Task: estimate the DD-PBE0 on HSE06 geometries result for a Hf-site vacancy paired with a W-for-Hf substitution in monoclinic HfO2 (charge -3, spin 1/2, about C1 symmetry, nucleus: O with 1 W at 1.96 Å and 2 Hf at 2.09 to 2.15 Å, 1.96 Å from the atom with the most spin).
Answer: ¹⁷O isotropic hyperfine coupling constant 0.01 MHz, axial component of the ¹⁷O hyperfine tensor, (A∥ − A_iso)/2 -5.70 MHz, oxygen-17 quadrupole coupling constant (QCC) -2.92 MHz and Voronoi spin population of the atom 0.045 electrons